DFT results

| crystal | space group | theory | mean interatomic distance between zirconium and its 5 nearest neighbouring atoms [Å] |
|---|---|---|---|
| Zr₆C₃O₂ | C2/m, no. 12 | r2SCAN meta-GGA | 2.315 |
| Hf₅Zr₃N₈O₄ | Imm2, no. 44 | HSE06 hybrid DFT | 2.112 |